Calculated properties

Sc4Ag4Al3In in Imm2 was studied in optB88-vdW (remark: doubtful: it includes the strain energy of another functional's geometry), where its energy of mixing from ScAgIn and ScAgAl in the P-6m2 structure equals 3.068 meV/atom.
InAlAg2Sc2 in Pm was studied in DFT-LDA (remark: doubtful: it includes the strain energy of another functional's geometry), where its energy of mixing from ScAgIn and ScAgAl in the P-6m2 structure equals 12.36 meV/atom.